We ran vdW-DF3-opt2 on Mg3ZnSeTe3 [Cm] (remark: doubtful: it includes the strain energy of another functional's geometry) and found that its ΔHf is -0.83 eV per atom.

When Cu2In [C2/c, #15] (-1.2% biaxial strain in the (010) plane) is calculated with PBEsol, the density of states N(E) averaged over approximately EF ± 0.2 eV is 0.284 states/eV per atom, the elastic strain energy is 2.393 meV per atom and the ⟨σ∥⟩ (tension positive) is -2.146 GPa.

When Ni3YZn2 [P6/mmm, #191] is calculated with HISS, the calculated VBM–CBM gap is 0.00 eV.

When AlMn2Mo [Fm-3m, #225] is calculated with MACE-MPA-0 (machine-learned potential), the lowest zone-center optical phonon frequency (negative if imaginary) is 197.4 cm-1.

When WPtCu [P4/nmm] (+1% biaxial strain in the (110) plane) is calculated with HISS+SOC, the volume per atom is 14.2 Å³ per atom.

We ran PET-MAD-S 1.6 (machine-learned potential) on CoNb2Ni3 [R-3m, #166] (remark: without LO-TO splitting) and found that its highest optical phonon frequency at Γ is 371 cm-1.

We ran PBEsol on Al5As7Ga2 [R3m, #160] (remark: doubtful) and found that its one-third of the trace of the high-frequency dielectric tensor is 10.62, its mean κ_lat (T = 300 K) is 34.10 W/(m K), its κ_lat ⊥ c at 300 K is 38.47 W/(m K), its c-axis phonon thermal conductivity κph at T = 300 K is 25.37 W/(m K), its directionally averaged lattice thermal conductivity at 300 K without isotope scattering is 34.33 W/(m K) and its directionally averaged long-wavelength refractive index is 3.259.

When Li2S4SiZn [I-4, #82] is calculated with r2SCAN, the lowest zone-center optical phonon frequency (negative if imaginary) is 114.3 cm-1, the one-third of the trace of the high-frequency dielectric tensor is 4.364, the directionally averaged long-wavelength refractive index is 2.089 and the Δn (ne − no) is 0.055.

We ran HSE06 on CdHg4SeTe4 [R3m, #160] and found that its volume per atom is 34.1 Å³ per atom.

When B2Al2NAs2P [P1] is calculated with MS1, the volume per atom is 14.3 Å³ per atom.

When C4Hf3Ti [P4/mmm, #123] is calculated with PET-MAD-S 1.6 (machine-learned potential), the bulk modulus B is 220 GPa.

We ran PET-MAD-S 1.6 (machine-learned potential) on In5GaP6 [P3m1] (remark: without LO-TO splitting) and found that its highest optical phonon frequency at Γ is 361 cm-1.

When CuSiSr2 [R3m, #160] is calculated with PBEsol, the volume per atom is 30.7 Å³ per atom.

When B2 CoGa [Pm-3m] (at 6 GPa) is calculated with PBEsol+DMFT, the long-time d-shell moment in the paramagnet (maximum over sites) is 0.196 Bohr magnetons, the largest instantaneous d-shell magnetic moment is 1.354 Bohr magnetons and the mass enhancement m*/m is 1.462.

When CuHfIr [Cmcm, #63] (-2.25% biaxial strain in the (010) plane) is calculated with rev-vdW-DF2 (remark: without LO-TO splitting), the highest optical phonon frequency at Γ is 256 cm-1.

We ran HSE06 on AlAsPTl [R3m, #160] (on the lattice of InAlPAs) and found that its calculated lowest direct band-gap energy E_dir is 0.879 eV.